Relaxed structures from a DFT study of the etch step *Ta + *OH + HI(g) → *Ta-I + H2O(g) (HI turning OH into H2O) on amorphous Ta2O5 with 4.7 OH per nm²

They can include metastable forms, forms that only their symmetry keeps from distorting, and reference structures, such as a clean host or a free molecule. Many lattices were held, and may come from another functional. Learned potentials proposed many of the starting structures, and made any amorphous part.

A slab (13 H, 1 I, 66 O and 24 Ta atoms), relaxed in r2SCAN+rVV10 with the first 49 atoms held:
104
Lattice="11.1278 0 0 -0.443 11.4116 0 0 0 27.5" pbc="T T F"
H 3.724 9.519 6
H 2.882 7.387 6.176
O 2.842 9.295 6.318
O 2.924 6.495 6.567
H 0.595 9.244 6.573
H 1.854 0.684 7.546
O 0.745 9.534 7.479
H 6.773 5.905 7.679
O 9.882 7.999 7.74
O 7.698 6.181 7.752
O 4.599 10.291 7.785
O 2.536 0.328 8.125
O 4.84 5.154 8.054
Ta 2.679 9.712 8.248
Ta 3.183 6.081 8.387
O 7.596 0.341 8.471
O 9.711 10.951 8.577
H 5.228 4.593 8.747
O 1.61 5.16 8.701
O 10.525 2.332 8.774
O 10.202 5.142 8.752
Ta 9.133 6.652 8.841
O 3.209 7.957 8.753
Ta 5.841 0.005 9.033
O 1.934 2.64 8.963
Ta 10.502 9.309 9.037
O 4.866 1.625 9.154
Ta 9.224 1.087 9.33
Ta 0.371 3.85 9.551
O 7.918 2.576 9.663
O 1.227 9.525 9.707
Ta 3.028 1.444 9.814
O 8.508 8.423 9.819
O 3.427 10.754 9.916
O -0.254 7.551 10.129
O 3.652 5.793 10.381
O 8.093 5.995 10.474
O 5.946 4.169 10.618
O 5.814 10.594 10.649
Ta 7.89 4.029 10.814
O 9.86 3.814 10.904
O 9.649 0.663 11.041
O 5.704 8.032 10.97
O 10.435 9.963 11.014
O 1.763 1.004 11.234
O 3.557 2.826 11.165
O 1.224 3.877 11.188
Ta 7.494 7.897 11.373
O 2.809 8.551 11.393
Ta 0.807 8.435 11.546
Ta 4.328 4.611 11.557
Ta 4.381 9.511 11.604
Ta 0.23 0.004 12.218
O 1.225 6.767 12.415
O 3.749 11.218 12.44
O -0.057 2.038 12.55
O 7.673 9.419 12.463
O 8 3.497 12.586
Ta 1.937 2.718 12.718
O 10.201 8.098 12.709
O 1.001 9.994 12.722
O 5.371 5.523 12.9
Ta 10.026 3.593 12.986
O 2.923 4.597 12.962
O 9.937 5.435 12.977
O 7.689 6.831 13.005
O 4.824 9.055 13.364
O 3.538 2.268 13.687
O 9.685 11.112 13.686
O 1.591 0.878 13.754
O 0.778 3.938 13.839
Ta 3.453 0.334 14.021
Ta 1.754 5.844 14.02
Ta 9.648 7.012 14.079
O 3.067 7.189 14.234
Ta 8.186 10.153 14.161
Ta 6.476 5.984 14.346
O 6.663 11.305 14.309
O 9.38 3.166 14.757
O 0.146 6.643 14.91
O 8.667 8.494 14.953
O 2.867 10.07 15.01
O 8.32 5.678 15.155
Ta 4.004 8.546 15.162
O 4.883 0.74 15.287
O 6.249 4.327 15.303
O 5.688 7.337 15.256
O 2.336 5.303 15.834
Ta 7.987 3.768 15.876
Ta 6.523 0.31 16.112
O 8.009 10.754 16.128
O 7.346 2.019 16.255
H 1.785 4.727 16.372
O 5.283 9.801 16.367
H 3.005 6.88 16.771
O 3.373 7.787 16.783
H 8.369 10.318 16.91
H 5.687 9.294 17.087
H 4.153 1.074 17.371
O 8.526 4.206 17.627
O 5.059 1.155 17.694
H 8.456 3.631 18.397
H 5.139 0.784 18.589
I 6.981 11.171 18.998

A slab (13 H, 1 I, 66 O and 24 Ta atoms), relaxed in r2SCAN+rVV10 with the first 49 atoms held:
104
Lattice="11.1278 0 0 -0.443 11.4116 0 0 0 27.5" pbc="T T F"
H 3.724 9.519 6
H 2.882 7.387 6.176
O 2.842 9.295 6.318
O 2.924 6.495 6.567
H 0.595 9.244 6.573
H 1.854 0.684 7.546
O 0.745 9.534 7.479
H 6.773 5.905 7.679
O 9.882 7.999 7.74
O 7.698 6.181 7.752
O 4.599 10.291 7.785
O 2.536 0.328 8.125
O 4.84 5.154 8.054
Ta 2.679 9.712 8.248
Ta 3.183 6.081 8.387
O 7.596 0.341 8.471
O 9.711 10.951 8.577
H 5.228 4.593 8.747
O 1.61 5.16 8.701
O 10.525 2.332 8.774
O 10.202 5.142 8.752
Ta 9.133 6.652 8.841
O 3.209 7.957 8.753
Ta 5.841 0.005 9.033
O 1.934 2.64 8.963
Ta 10.502 9.309 9.037
O 4.866 1.625 9.154
Ta 9.224 1.087 9.33
Ta 0.371 3.85 9.551
O 7.918 2.576 9.663
O 1.227 9.525 9.707
Ta 3.028 1.444 9.814
O 8.508 8.423 9.819
O 3.427 10.754 9.916
O -0.254 7.551 10.129
O 3.652 5.793 10.381
O 8.093 5.995 10.474
O 5.946 4.169 10.618
O 5.814 10.594 10.649
Ta 7.89 4.029 10.814
O 9.86 3.814 10.904
O 9.649 0.663 11.041
O 5.704 8.032 10.97
O 10.435 9.963 11.014
O 1.763 1.004 11.234
O 3.557 2.826 11.165
O 1.224 3.877 11.188
Ta 7.494 7.897 11.373
O 2.809 8.551 11.393
Ta 0.815 8.431 11.549
Ta 4.332 4.614 11.559
Ta 4.379 9.511 11.614
Ta 0.219 0.012 12.204
O 1.239 6.765 12.42
O -0.068 2.045 12.522
O 7.727 9.413 12.459
O 3.709 11.181 12.488
O 8.001 3.509 12.591
Ta 1.935 2.714 12.709
O 10.242 8.116 12.737
O 1.024 10.021 12.708
O 5.375 5.529 12.899
Ta 10.032 3.598 12.986
O 2.933 4.566 12.969
O 9.956 5.445 12.961
O 7.705 6.832 12.999
O 4.823 9.017 13.355
O 3.518 2.2 13.662
O 9.696 11.101 13.698
O 1.513 0.877 13.771
O 0.781 3.93 13.838
Ta 3.326 0.275 14.038
Ta 1.758 5.821 14.027
Ta 9.668 7.004 14.078
O 6.599 11.236 14.1
O 3.109 7.128 14.217
Ta 8.209 10.138 14.168
Ta 6.48 5.995 14.347
O 9.4 3.162 14.75
O 0.159 6.633 14.916
O 8.663 8.484 14.948
O 2.847 10.004 15.014
O 8.337 5.673 15.14
Ta 4.001 8.501 15.162
O 6.24 4.393 15.349
O 5.72 7.352 15.278
O 4.698 0.74 15.399
Ta 6.448 0.339 15.816
O 2.338 5.277 15.83
Ta 8 3.778 15.859
O 7.241 2.028 16.026
O 7.9 10.799 16.108
O 5.354 9.781 16.237
H 1.83 4.666 16.373
H 6.06 9.217 16.587
H 3.002 6.837 16.781
O 3.368 7.745 16.774
H 8.492 11.036 16.863
O 8.517 4.043 17.617
O 6.395 0.387 17.971
H 8.854 3.29 18.177
H 7.286 0.665 18.404
H 5.608 11.039 18.458
I 9.446 1.027 18.879

A slab (13 H, 1 I, 66 O and 24 Ta atoms), relaxed in r2SCAN+rVV10 with the first 49 atoms held:
104
Lattice="11.1278 0 0 -0.443 11.4116 0 0 0 27.5" pbc="T T F"
H 3.724 9.519 6
H 2.882 7.387 6.176
O 2.842 9.295 6.318
O 2.924 6.495 6.567
H 0.595 9.244 6.573
H 1.854 0.684 7.546
O 0.745 9.534 7.479
H 6.773 5.905 7.679
O 9.882 7.999 7.74
O 7.698 6.181 7.752
O 4.599 10.291 7.785
O 2.536 0.328 8.125
O 4.84 5.154 8.054
Ta 2.679 9.712 8.248
Ta 3.183 6.081 8.387
O 7.596 0.341 8.471
O 9.711 10.951 8.577
H 5.228 4.593 8.747
O 1.61 5.16 8.701
O 10.525 2.332 8.774
O 10.202 5.142 8.752
Ta 9.133 6.652 8.841
O 3.209 7.957 8.753
Ta 5.841 0.005 9.033
O 1.934 2.64 8.963
Ta 10.502 9.309 9.037
O 4.866 1.625 9.154
Ta 9.224 1.087 9.33
Ta 0.371 3.85 9.551
O 7.918 2.576 9.663
O 1.227 9.525 9.707
Ta 3.028 1.444 9.814
O 8.508 8.423 9.819
O 3.427 10.754 9.916
O -0.254 7.551 10.129
O 3.652 5.793 10.381
O 8.093 5.995 10.474
O 5.946 4.169 10.618
O 5.814 10.594 10.649
Ta 7.89 4.029 10.814
O 9.86 3.814 10.904
O 9.649 0.663 11.041
O 5.704 8.032 10.97
O 10.435 9.963 11.014
O 1.763 1.004 11.234
O 3.557 2.826 11.165
O 1.224 3.877 11.188
Ta 7.494 7.897 11.373
O 2.809 8.551 11.393
Ta 4.329 4.614 11.556
Ta 0.81 8.419 11.551
Ta 4.379 9.511 11.614
Ta -0.209 11.402 12.211
O 1.221 6.755 12.405
O 7.711 9.414 12.462
O 3.772 11.209 12.516
O -0.038 2.029 12.559
O 8.008 3.506 12.586
Ta 1.952 2.724 12.707
O 10.207 8.107 12.723
O 1.001 9.99 12.72
O 2.918 4.592 12.947
O 5.374 5.517 12.895
Ta 10.041 3.596 12.972
O 9.955 5.437 12.998
O 7.695 6.83 13.005
O 4.82 8.997 13.348
O 3.558 2.278 13.685
O 9.71 11.119 13.7
O 1.609 0.871 13.796
O 0.79 3.922 13.838
Ta 1.75 5.835 14.034
Ta 3.488 0.368 14.094
Ta 9.655 7.023 14.094
O 3.067 7.158 14.225
Ta 8.203 10.156 14.161
O 6.701 11.293 14.247
Ta 6.486 5.962 14.338
O 9.395 3.166 14.74
O 0.158 6.668 14.921
O 8.653 8.489 14.975
O 2.89 10.066 15.018
O 8.337 5.69 15.162
Ta 4.001 8.531 15.157
O 6.29 4.307 15.292
O 5.667 7.265 15.282
H 0.862 1.291 15.393
O 4.837 0.784 15.457
O 2.35 5.234 15.806
Ta 8.037 3.788 15.879
Ta 6.544 0.348 16.074
O 5.42 9.701 16.145
O 7.377 2.045 16.24
O 8.008 10.768 16.171
H 1.964 4.478 16.265
H 6.088 9.102 16.505
H 2.999 6.878 16.8
O 3.347 7.789 16.778
H 8.455 10.384 16.931
I 0.703 1.679 16.994
O 8.563 4.258 17.628
O 6.37 0.166 17.976
H 8.791 3.653 18.34
H 5.473 10.865 18.433

A slab (13 H, 1 I, 66 O and 24 Ta atoms), relaxed in r2SCAN+rVV10 with the first 49 atoms held:
104
Lattice="11.1278 0 0 -0.443 11.4116 0 0 0 27.5" pbc="T T F"
H 3.724 9.519 6
H 2.882 7.387 6.176
O 2.842 9.295 6.318
O 2.924 6.495 6.567
H 0.595 9.244 6.573
H 1.854 0.684 7.546
O 0.745 9.534 7.479
H 6.773 5.905 7.679
O 9.882 7.999 7.74
O 7.698 6.181 7.752
O 4.599 10.291 7.785
O 2.536 0.328 8.125
O 4.84 5.154 8.054
Ta 2.679 9.712 8.248
Ta 3.183 6.081 8.387
O 7.596 0.341 8.471
O 9.711 10.951 8.577
H 5.228 4.593 8.747
O 1.61 5.16 8.701
O 10.525 2.332 8.774
O 10.202 5.142 8.752
Ta 9.133 6.652 8.841
O 3.209 7.957 8.753
Ta 5.841 0.005 9.033
O 1.934 2.64 8.963
Ta 10.502 9.309 9.037
O 4.866 1.625 9.154
Ta 9.224 1.087 9.33
Ta 0.371 3.85 9.551
O 7.918 2.576 9.663
O 1.227 9.525 9.707
Ta 3.028 1.444 9.814
O 8.508 8.423 9.819
O 3.427 10.754 9.916
O -0.254 7.551 10.129
O 3.652 5.793 10.381
O 8.093 5.995 10.474
O 5.946 4.169 10.618
O 5.814 10.594 10.649
Ta 7.89 4.029 10.814
O 9.86 3.814 10.904
O 9.649 0.663 11.041
O 5.704 8.032 10.97
O 10.435 9.963 11.014
O 1.763 1.004 11.234
O 3.557 2.826 11.165
O 1.224 3.877 11.188
Ta 7.494 7.897 11.373
O 2.809 8.551 11.393
Ta 4.329 4.614 11.556
Ta 0.81 8.42 11.551
Ta 4.379 9.512 11.614
Ta -0.209 11.403 12.212
O 1.22 6.755 12.404
O 7.711 9.414 12.463
O 3.768 11.206 12.516
O -0.039 2.031 12.558
O 8.008 3.507 12.587
Ta 1.952 2.721 12.707
O 10.209 8.108 12.725
O 1 9.99 12.721
O 2.919 4.59 12.948
O 5.373 5.521 12.892
Ta 10.041 3.598 12.972
O 9.954 5.439 12.996
O 7.697 6.831 13.006
O 4.822 8.998 13.348
O 3.558 2.274 13.684
O 9.707 11.12 13.701
O 1.606 0.871 13.789
O 0.79 3.922 13.838
Ta 1.75 5.833 14.031
Ta 3.477 0.363 14.091
Ta 9.656 7.023 14.094
O 3.073 7.153 14.218
Ta 8.2 10.157 14.161
O 6.698 11.294 14.245
Ta 6.486 5.962 14.336
O 9.398 3.168 14.742
O 0.159 6.664 14.92
O 8.655 8.491 14.977
O 2.889 10.06 15.017
O 8.337 5.688 15.162
Ta 4 8.526 15.155
O 6.286 4.304 15.284
O 5.67 7.264 15.282
O 4.826 0.782 15.457
H 0.769 1.338 15.455
O 2.352 5.236 15.805
Ta 8.032 3.786 15.876
Ta 6.534 0.347 16.069
O 5.415 9.7 16.145
O 7.368 2.045 16.234
O 8.002 10.768 16.171
H 1.954 4.491 16.272
H 6.087 9.103 16.503
H 2.999 6.863 16.783
O 3.35 7.774 16.773
H 8.437 10.37 16.931
I 0.694 1.751 17.043
O 8.546 4.254 17.63
O 6.364 0.17 17.973
H 8.698 3.645 18.359
H 5.479 10.863 18.431

A slab (13 H, 1 I, 66 O and 24 Ta atoms), relaxed in r2SCAN+rVV10 with the first 49 atoms held:
104
Lattice="11.1278 0 0 -0.443 11.4116 0 0 0 27.5" pbc="T T F"
H 3.724 9.519 6
H 2.882 7.387 6.176
O 2.842 9.295 6.318
O 2.924 6.495 6.567
H 0.595 9.244 6.573
H 1.854 0.684 7.546
O 0.745 9.534 7.479
H 6.773 5.905 7.679
O 9.882 7.999 7.74
O 7.698 6.181 7.752
O 4.599 10.291 7.785
O 2.536 0.328 8.125
O 4.84 5.154 8.054
Ta 2.679 9.712 8.248
Ta 3.183 6.081 8.387
O 7.596 0.341 8.471
O 9.711 10.951 8.577
H 5.228 4.593 8.747
O 1.61 5.16 8.701
O 10.525 2.332 8.774
O 10.202 5.142 8.752
Ta 9.133 6.652 8.841
O 3.209 7.957 8.753
Ta 5.841 0.005 9.033
O 1.934 2.64 8.963
Ta 10.502 9.309 9.037
O 4.866 1.625 9.154
Ta 9.224 1.087 9.33
Ta 0.371 3.85 9.551
O 7.918 2.576 9.663
O 1.227 9.525 9.707
Ta 3.028 1.444 9.814
O 8.508 8.423 9.819
O 3.427 10.754 9.916
O -0.254 7.551 10.129
O 3.652 5.793 10.381
O 8.093 5.995 10.474
O 5.946 4.169 10.618
O 5.814 10.594 10.649
Ta 7.89 4.029 10.814
O 9.86 3.814 10.904
O 9.649 0.663 11.041
O 5.704 8.032 10.97
O 10.435 9.963 11.014
O 1.763 1.004 11.234
O 3.557 2.826 11.165
O 1.224 3.877 11.188
Ta 7.494 7.897 11.373
O 2.809 8.551 11.393
Ta 0.812 8.422 11.548
Ta 4.326 4.613 11.555
Ta 4.378 9.516 11.613
Ta -0.206 11.403 12.217
O 1.218 6.751 12.398
O 7.704 9.413 12.465
O 3.764 11.21 12.508
O -0.042 2.031 12.556
O 8.012 3.505 12.588
Ta 1.952 2.716 12.715
O 10.209 8.107 12.725
O 0.998 9.984 12.725
O 2.919 4.594 12.948
O 5.369 5.528 12.891
Ta 10.046 3.598 12.967
O 9.947 5.439 12.996
O 7.696 6.832 13.009
O 4.824 9.009 13.349
O 3.567 2.284 13.69
O 9.7 11.115 13.695
O 1.62 0.872 13.761
O 0.787 3.929 13.836
Ta 1.748 5.837 14.027
Ta 3.464 0.371 14.08
Ta 9.653 7.025 14.092
O 3.047 7.186 14.211
Ta 8.194 10.162 14.162
O 6.69 11.303 14.246
Ta 6.478 5.971 14.334
O 9.402 3.17 14.748
O 0.153 6.653 14.923
O 8.651 8.494 14.975
O 2.884 10.076 15.027
O 8.33 5.689 15.168
Ta 3.989 8.54 15.15
O 6.277 4.307 15.277
O 5.657 7.269 15.28
O 4.806 0.79 15.477
O 2.394 5.254 15.788
Ta 8.025 3.786 15.857
Ta 6.517 0.352 16.065
O 5.41 9.708 16.15
O 7.341 2.057 16.233
H 2.095 4.455 16.239
O 7.996 10.774 16.17
H 6.084 9.108 16.495
H 3.01 6.875 16.782
O 3.348 7.792 16.777
H 8.423 10.363 16.927
I 0.9 2.152 17.361
H 10.787 3.194 17.395
O 8.658 4.174 17.607
O 6.371 0.182 17.977
H 8.376 3.735 18.416
H 5.508 10.862 18.435

A slab (11 H, 1 I, 65 O and 24 Ta atoms), relaxed in r2SCAN+rVV10 with the first 49 atoms held:
101
Lattice="11.1278 0 0 -0.443 11.4116 0 0 0 27.5" pbc="T T F"
H 3.724 9.519 6
H 2.882 7.387 6.176
O 2.842 9.295 6.318
O 2.924 6.495 6.567
H 0.595 9.244 6.573
H 1.854 0.684 7.546
O 0.745 9.534 7.479
H 6.773 5.905 7.679
O 9.882 7.999 7.74
O 7.698 6.181 7.752
O 4.599 10.291 7.785
O 2.536 0.328 8.125
O 4.84 5.154 8.054
Ta 2.679 9.712 8.248
Ta 3.183 6.081 8.387
O 7.596 0.341 8.471
O 9.711 10.951 8.577
H 5.228 4.593 8.747
O 1.61 5.16 8.701
O 10.525 2.332 8.774
O 10.202 5.142 8.752
Ta 9.133 6.652 8.841
O 3.209 7.957 8.753
Ta 5.841 0.005 9.033
O 1.934 2.64 8.963
Ta 10.502 9.309 9.037
O 4.866 1.625 9.154
Ta 9.224 1.087 9.33
Ta 0.371 3.85 9.551
O 7.918 2.576 9.663
O 1.227 9.525 9.707
Ta 3.028 1.444 9.814
O 8.508 8.423 9.819
O 3.427 10.754 9.916
O -0.254 7.551 10.129
O 3.652 5.793 10.381
O 8.093 5.995 10.474
O 5.946 4.169 10.618
O 5.814 10.594 10.649
Ta 7.89 4.029 10.814
O 9.86 3.814 10.904
O 9.649 0.663 11.041
O 5.704 8.032 10.97
O 10.435 9.963 11.014
O 1.763 1.004 11.234
O 3.557 2.826 11.165
O 1.224 3.877 11.188
Ta 7.494 7.897 11.373
O 2.809 8.551 11.393
Ta 0.813 8.457 11.537
Ta 4.33 4.611 11.56
Ta 4.382 9.513 11.622
Ta 0.233 0.009 12.218
O 1.265 6.756 12.422
O 7.713 9.414 12.463
O 3.783 11.199 12.522
O -0.044 2.031 12.557
O 8.01 3.511 12.586
Ta 1.958 2.713 12.716
O 10.252 8.096 12.725
O 1.007 9.999 12.711
O 5.383 5.492 12.906
Ta 10.043 3.605 12.963
O 2.919 4.603 12.961
O 9.96 5.448 12.978
O 7.699 6.834 13.009
O 4.801 8.959 13.347
O 3.586 2.288 13.659
O 9.712 11.115 13.694
O 1.632 0.882 13.764
O 0.779 3.936 13.807
Ta 1.702 5.838 13.992
Ta 3.487 0.384 14.092
Ta 9.641 7.028 14.09
Ta 8.191 10.181 14.161
O 6.721 11.351 14.231
Ta 6.492 5.944 14.355
O 3.017 7.106 14.408
O 9.403 3.189 14.748
O 0.148 6.64 14.925
O 8.661 8.506 14.964
O 2.906 10.069 15
O 8.359 5.701 15.152
Ta 4.014 8.542 15.187
O 6.329 4.32 15.349
O 5.658 7.243 15.287
O 4.839 0.803 15.458
Ta 8.09 3.797 15.921
Ta 6.55 0.382 16.073
O 5.487 9.719 16.059
O 8.024 10.798 16.162
O 7.392 2.063 16.275
H 6.094 9.136 16.531
I 2.432 4.69 16.568
O 3.473 7.992 16.917
H 8.437 10.378 16.922
H 3.151 7.096 17.141
O 8.712 4.262 17.63
H 9.601 4.49 17.922
O 6.34 0.136 17.955
H 5.417 10.856 18.416

A slab (11 H, 1 I, 65 O and 24 Ta atoms), relaxed in r2SCAN+rVV10 with the first 49 atoms held:
101
Lattice="11.1278 0 0 -0.443 11.4116 0 0 0 27.5" pbc="T T F"
H 3.724 9.519 6
H 2.882 7.387 6.176
O 2.842 9.295 6.318
O 2.924 6.495 6.567
H 0.595 9.244 6.573
H 1.854 0.684 7.546
O 0.745 9.534 7.479
H 6.773 5.905 7.679
O 9.882 7.999 7.74
O 7.698 6.181 7.752
O 4.599 10.292 7.785
O 2.536 0.328 8.125
O 4.84 5.154 8.054
Ta 2.679 9.712 8.248
Ta 3.183 6.081 8.387
O 7.596 0.341 8.471
O 9.711 10.951 8.577
H 5.228 4.592 8.747
O 1.61 5.16 8.701
O 10.525 2.332 8.774
O 10.202 5.142 8.752
Ta 9.133 6.652 8.841
O 3.209 7.957 8.753
Ta 5.841 0.005 9.033
O 1.934 2.64 8.963
Ta 10.502 9.309 9.037
O 4.866 1.625 9.154
Ta 9.224 1.087 9.33
Ta 0.372 3.85 9.551
O 7.918 2.576 9.663
O 1.227 9.526 9.707
Ta 3.028 1.444 9.814
O 8.508 8.423 9.819
O 3.427 10.754 9.916
O -0.254 7.551 10.128
O 3.652 5.792 10.381
O 8.093 5.994 10.474
O 5.946 4.169 10.618
O 5.814 10.594 10.649
Ta 7.89 4.029 10.814
O 9.86 3.814 10.904
O 9.649 0.663 11.041
O 5.704 8.032 10.97
O 10.435 9.963 11.014
O 1.763 1.004 11.234
O 3.557 2.826 11.165
O 1.224 3.877 11.188
Ta 7.494 7.897 11.373
O 2.809 8.551 11.393
Ta 0.814 8.454 11.538
Ta 4.33 4.613 11.558
Ta 4.381 9.515 11.62
Ta 0.235 0.009 12.215
O 1.262 6.75 12.417
O 7.717 9.413 12.462
O 3.779 11.204 12.517
O -0.046 2.032 12.558
O 8.004 3.507 12.587
Ta 1.955 2.718 12.714
O 10.255 8.093 12.735
O 1.009 9.998 12.709
O 5.373 5.53 12.888
Ta 10.035 3.597 12.979
O 2.921 4.604 12.957
O 9.945 5.442 12.99
O 7.701 6.838 13.01
O 4.805 8.973 13.348
O 3.585 2.292 13.659
O 9.721 11.111 13.697
O 1.632 0.883 13.761
O 0.779 3.939 13.807
Ta 1.708 5.837 13.992
Ta 3.486 0.39 14.085
Ta 9.646 7.023 14.098
Ta 8.201 10.176 14.16
O 6.732 11.351 14.228
Ta 6.48 5.961 14.341
O 3.006 7.133 14.394
O 9.407 3.183 14.756
O 0.154 6.63 14.928
O 8.662 8.501 14.967
O 2.901 10.082 15.006
O 8.336 5.707 15.167
Ta 4.004 8.552 15.183
O 6.302 4.3 15.278
O 5.646 7.249 15.287
O 4.846 0.805 15.453
Ta 8.046 3.804 15.894
Ta 6.551 0.373 16.063
O 5.483 9.727 16.067
O 8.028 10.787 16.164
O 7.399 2.061 16.265
I 2.535 4.686 16.521
H 6.087 9.135 16.533
O 3.472 7.999 16.914
H 8.419 10.329 16.913
H 3.178 7.091 17.132
O 8.564 4.295 17.634
O 6.361 0.151 17.957
H 8.761 3.738 18.392
H 5.434 10.872 18.416

A slab (11 H, 1 I, 65 O and 24 Ta atoms), relaxed in r2SCAN+rVV10 with the first 49 atoms held:
101
Lattice="11.1278 0 0 -0.443 11.4116 0 0 0 27.5" pbc="T T F"
H 3.724 9.519 6
H 2.882 7.387 6.176
O 2.842 9.295 6.318
O 2.924 6.495 6.567
H 0.595 9.244 6.573
H 1.854 0.684 7.546
O 0.745 9.534 7.479
H 6.773 5.905 7.679
O 9.882 7.999 7.74
O 7.698 6.181 7.752
O 4.599 10.291 7.785
O 2.536 0.328 8.125
O 4.84 5.154 8.054
Ta 2.679 9.712 8.248
Ta 3.183 6.081 8.387
O 7.596 0.341 8.471
O 9.711 10.951 8.577
H 5.228 4.593 8.747
O 1.61 5.16 8.701
O 10.525 2.332 8.774
O 10.202 5.142 8.752
Ta 9.133 6.652 8.841
O 3.209 7.957 8.753
Ta 5.841 0.005 9.033
O 1.934 2.64 8.963
Ta 10.502 9.309 9.037
O 4.866 1.625 9.154
Ta 9.224 1.087 9.33
Ta 0.371 3.85 9.551
O 7.918 2.576 9.663
O 1.227 9.525 9.707
Ta 3.028 1.444 9.814
O 8.508 8.423 9.819
O 3.427 10.754 9.916
O -0.254 7.551 10.129
O 3.652 5.793 10.381
O 8.093 5.995 10.474
O 5.946 4.169 10.618
O 5.814 10.594 10.649
Ta 7.89 4.029 10.814
O 9.86 3.814 10.904
O 9.649 0.663 11.041
O 5.704 8.032 10.97
O 10.435 9.963 11.014
O 1.763 1.004 11.234
O 3.557 2.826 11.165
O 1.224 3.877 11.188
Ta 7.494 7.897 11.373
O 2.809 8.551 11.393
Ta 0.813 8.457 11.537
Ta 4.33 4.611 11.56
Ta 4.382 9.513 11.621
Ta 0.234 0.009 12.218
O 1.263 6.756 12.421
O 7.712 9.413 12.465
O 3.785 11.201 12.522
O -0.044 2.031 12.559
O 8.01 3.51 12.587
Ta 1.958 2.714 12.716
O 10.251 8.096 12.725
O 1.008 9.999 12.71
O 5.382 5.495 12.905
Ta 10.042 3.604 12.965
O 2.918 4.604 12.961
O 9.96 5.447 12.978
O 7.698 6.835 13.008
O 4.802 8.96 13.345
O 3.587 2.291 13.659
O 9.716 11.112 13.696
O 1.636 0.883 13.764
O 0.778 3.936 13.808
Ta 1.703 5.838 13.991
Ta 3.492 0.387 14.091
Ta 9.641 7.028 14.09
Ta 8.194 10.18 14.161
O 6.731 11.36 14.234
Ta 6.492 5.944 14.353
O 3.015 7.11 14.406
O 9.402 3.188 14.75
O 0.148 6.641 14.925
O 8.662 8.503 14.965
O 2.909 10.073 15
O 8.358 5.703 15.153
Ta 4.013 8.543 15.185
O 6.328 4.314 15.339
O 5.654 7.238 15.288
O 4.847 0.804 15.456
Ta 8.084 3.795 15.92
O 5.492 9.716 16.05
Ta 6.554 0.379 16.076
O 8.025 10.787 16.167
O 7.398 2.06 16.293
H 6.102 9.13 16.515
I 2.44 4.691 16.564
O 3.47 7.997 16.915
H 8.421 10.333 16.917
H 3.151 7.1 17.141
O 8.688 4.279 17.63
H 9.545 4.626 17.901
O 6.329 0.119 17.955
H 5.398 10.834 18.401

A slab (11 H, 1 I, 65 O and 24 Ta atoms), relaxed in r2SCAN+rVV10 with the first 49 atoms held:
101
Lattice="11.1278 0 0 -0.443 11.4116 0 0 0 27.5" pbc="T T F"
H 3.724 9.519 6
H 2.882 7.387 6.176
O 2.842 9.295 6.318
O 2.924 6.495 6.567
H 0.595 9.244 6.573
H 1.854 0.684 7.546
O 0.745 9.534 7.479
H 6.773 5.905 7.679
O 9.882 7.999 7.74
O 7.698 6.181 7.752
O 4.599 10.291 7.785
O 2.536 0.328 8.125
O 4.84 5.154 8.054
Ta 2.679 9.712 8.248
Ta 3.183 6.081 8.387
O 7.596 0.341 8.471
O 9.711 10.951 8.577
H 5.228 4.593 8.747
O 1.61 5.16 8.701
O 10.525 2.332 8.774
O 10.202 5.142 8.752
Ta 9.133 6.652 8.841
O 3.209 7.957 8.753
Ta 5.841 0.005 9.033
O 1.934 2.64 8.963
Ta 10.502 9.309 9.037
O 4.866 1.625 9.154
Ta 9.224 1.087 9.33
Ta 0.371 3.85 9.551
O 7.918 2.576 9.663
O 1.227 9.525 9.707
Ta 3.028 1.444 9.814
O 8.508 8.423 9.819
O 3.427 10.754 9.916
O -0.254 7.551 10.129
O 3.652 5.793 10.381
O 8.093 5.995 10.474
O 5.946 4.169 10.618
O 5.814 10.594 10.649
Ta 7.89 4.029 10.814
O 9.86 3.814 10.904
O 9.649 0.663 11.041
O 5.704 8.032 10.97
O 10.435 9.963 11.014
O 1.763 1.004 11.234
O 3.557 2.826 11.165
O 1.224 3.877 11.188
Ta 7.494 7.897 11.373
O 2.809 8.551 11.393
Ta 0.811 8.428 11.549
Ta 4.33 4.616 11.556
Ta 4.377 9.517 11.613
Ta 0.226 0 12.214
O 1.229 6.761 12.413
O -0.054 2.035 12.543
O 7.705 9.409 12.472
O 3.739 11.2 12.498
O 8.007 3.508 12.592
Ta 1.947 2.715 12.711
O 10.22 8.11 12.73
O 1.005 9.999 12.716
O 5.371 5.549 12.877
Ta 10.04 3.594 12.982
O 2.929 4.583 12.959
O 9.957 5.439 12.974
O 7.709 6.83 13.001
O 4.832 9.025 13.356
O 3.546 2.25 13.676
O 9.692 11.101 13.696
O 1.573 0.873 13.769
O 0.79 3.927 13.838
Ta 1.757 5.83 14.024
Ta 3.405 0.33 14.065
Ta 9.665 7.004 14.082
O 3.081 7.156 14.22
Ta 8.207 10.128 14.176
O 6.639 11.245 14.223
Ta 6.48 5.987 14.329
O 9.413 3.18 14.757
O 0.157 6.637 14.921
O 8.677 8.48 14.975
O 2.86 10.038 14.993
O 8.328 5.677 15.156
Ta 4.005 8.524 15.151
O 6.243 4.338 15.273
O 5.687 7.31 15.265
O 4.765 0.771 15.445
Ta 7.985 3.773 15.841
O 2.359 5.277 15.82
Ta 6.476 0.319 15.973
O 7.288 2.026 16.058
O 7.979 10.768 16.143
O 5.323 9.761 16.25
H 1.882 4.625 16.343
H 3.032 6.864 16.788
O 3.381 7.777 16.778
H 8.341 10.335 16.922
H 5.671 9.299 17.024
O 8.449 4.081 17.635
H 8.252 3.495 18.377
I 6.512 0.332 18.776
